Computed values

Compound, Case, Theory, Mean number of adsorbate–substrate bonds [per molecule], Mean d(O_mol–Al_surf) [Å]
bare Al(111), "ordered monolayer of the phosphonic acid C7H9O3P (R-PO(OH)2 → RPO3H* + ½ H2, R = benzyl), 4.84 molecules per nm², 2 per cell", rev-vdW-DF2, 2, 1.96